First-principles data

We ran DFT-PBEsol on Ba2CdC3N6 [C2/m] and found that its average distance from Cd to its 6 nearest neighbors is 2.402 Å and its average distance from Ba to its 6 nearest neighbors is 2.754 Å.
We ran DFT-r2SCAN on ZnCd2C3N6 [C2/m] and found that its average distance from Cd to its 6 nearest neighbors is 2.364 Å and its average distance from Zn to its 6 nearest neighbors is 2.194 Å.
We ran DFT-r2SCAN on SrCd2C3N6 [C2/m] and found that its average distance from Cd to its 6 nearest neighbors is 2.392 Å and its average distance from Sr to its 6 nearest neighbors is 2.598 Å.
We ran DFT-r2SCAN on Cu2ZnCdV2O8 [C2/m] and found that its average distance from Cd to its 6 nearest neighbors is 2.299 Å and its average distance from Zn to its 6 nearest neighbors is 2.107 Å.